DFT results

- CdRb2SbH in P21/m, (0 1 0) facet, slab thickness = 7.1 Å: vdW-DF2 conduction band minimum below the vacuum level 2.49 eV
- platinum diselenide in R-3m, free-standing 2D crystal, 1 layer thick: HSE06+D3 conduction band minimum below the vacuum level 4.08 eV